Calculated properties

Au (space group No. 225), La replacing Au at the coherent twin interface with (111) twin plane; r²SCAN (VASP); net atomic charge of La from Bader analysis, site nearest the fault plane 1.7 e; distance from La on the site closest to the fault plane to its nearest Au neighbor 3.018 Å; off-site shift Δr(La) at the site closest to the fault 0.00 Å; Bader charge of La far from the fault 1.6 e; d_min(La–Au) far from the fault 3.001 Å; off-center displacement of La far from the fault 0.00 Å
hexagonal La2O3 (space group No. 164), H_i–Ge_La, charge state +2; r²SCAN; net atomic charge from Bader analysis for one La atom 4.0 Å from the center of the defect 2.10 e; net atomic charge from Bader analysis for one La atom 4.6 Å from the center of the defect 2.11 e; q_Bader(La) averaged over 2 atoms 4.7 Å from the defect center 2.12 e
interstitial La in amorphous Y2Si2O7, charge state +3, averaged over cells; r²SCAN (remark: a learned potential made the glass); Bader charge of La at the migration saddle point 2.17 e; net spin moment at the transition state of migration 0.0 μ_B; shortest interatomic distance to La at the migration transition state 2.19 Å; E_strain of the glass (transition state of migration) 7.80 eV
OsAl (space group Pm-3m), La migration by the vacancy mechanism, starting from La on Os's site and a vacancy of Os, whose lowest pair has La moved to Al's site; r²SCAN; net atomic charge of La from Bader analysis, lowest-energy state 0.85 e; magnetic moment of the lanthanum atom in the minimum-energy configuration 0 μ_B; relaxation volume Ω_rel of the lowest-energy state 14.3 Å^3; shortest La-Os distance in the lowest-energy state 2.60 Å; shortest La-Al distance in the lowest-energy state 2.87 Å
an extra La atom in amorphous CaMgSi2O6, charge +3, mean over cells' lowest sites; r²SCAN (remark: a learned potential made the glass); q_Bader(La) 2.23 e; spin moment of the whole cell (N↑ − N↓) 0.0 μ_B